Calculations on a single Ni adatom at a close-packed step of fcc Co(100) with RPBE (remark: the same calculation in r2SCAN+rVV10 missed its lab check on barriers) yield an upper-terrace diffusion barrier (hopping) of 0.562 eV, a barrier to adatom hopping along the ascending step edge, on the lower terrace side of 0.301 eV, a hopping barrier for interlayer transport down the step, measured from the upper-edge site of 0.865 eV, a Schwoebel barrier for hopping over the step edge (descent saddle less terrace saddle) of 0.300 eV, a downhill exchange barrier at the step, from the upper edge of 0.758 eV and an Ehrlich–Schwoebel barrier for exchange (step-descent saddle energy minus terrace saddle energy) of 0.194 eV. With r2SCAN+rVV10, we obtain for a single Mn adatom at a close-packed step of Rh(100) (remark: this method missed its lab check on barriers; the program warned about an electronic state; the slab's magnetism may be an artefact) an upper-terrace diffusion barrier (hopping) of 0.652 eV, a barrier to adatom hopping along the ascending step edge, on the lower terrace side of 0.466 eV, a hopping barrier for interlayer transport down the step, measured from the upper-edge site of 1.050 eV, a Schwoebel barrier for hopping over the step edge (descent saddle less terrace saddle) of 0.507 eV, a downhill exchange barrier at the step, from the upper edge of 1.239 eV and an Ehrlich–Schwoebel barrier for exchange (step-descent saddle energy minus terrace saddle energy) of 0.696 eV. With RPBE, we obtain for an individual Pt adatom at the Os(0001) B-step with triangular microfacets (remark: the same calculation in r2SCAN+rVV10 missed its lab check on barriers) an upper-terrace diffusion barrier (hopping) of 0.346 eV, a barrier to adatom hopping along the ascending step edge, on the lower terrace side of 0.653 eV, a hopping barrier for interlayer transport down the step, measured from the upper-edge site of 0.299 eV and a Schwoebel barrier for hopping over the step edge (descent saddle less terrace saddle) of -0.205 eV.